{"compound": "reaction Ru(CH2CHCHCH2)(PhEt)* → Ru(CH2CHCHCH2)* + PhEt* on Ru(0001) precovered with 10.1 H per nm²", "system": "1.59 nm² cell, PhEt: ethylbenzene", "method": "r2SCAN+rVV10//rev-vdW-DF2", "remark": "the same calculation in rev-vdW-DF2 missed its lab check on clean surfaces' barriers; the barrier may be far too high, as the path may not begin at the reactant's lowest pose; the search may have missed a lower arrangement of the layer; the clean surface was searched harder than the layer", "ETS(covered) − ETS(clean), both relative to the gas phase [eV]": 1.03}